First-principles data

compound, system, functional, remark, result
bond-breaking step that turns adsorbed CNH into adsorbed CN plus hydrogen adatom on Ni/Si-terminated NiSi(111), -, harmonic transition-state theory on r²SCAN+rVV10//rev-vdW-DF2, the same calculation in rev-vdW-DF2 missed its lab check on barriers, "200 °C forward rate constant, log10(k/s⁻¹) 1.7; 300 °C forward rate constant, log10(k/s⁻¹) 3.7; 400 °C forward rate constant, log10(k/s⁻¹) 5.1; log10(k_rev/s⁻¹) at 300 °C, per site at unit coverages 0.8"
N vacancy near the interface of Si3N4 on the polar faces of Al0.25Ga0.75N, "2.3 Å into amorphous Si3N4 from interface 2 (N face, (000-1), of Al0.25Ga0.75N), site bonded to 3 Si", HSE06, one site in one model; the defect moves or rebonds away from this site, "total spin moment in charge state +1 0.00 Bohr magnetons; d(Si–Si), shortest across the vacancy in the +1 charge state 2.90 Å"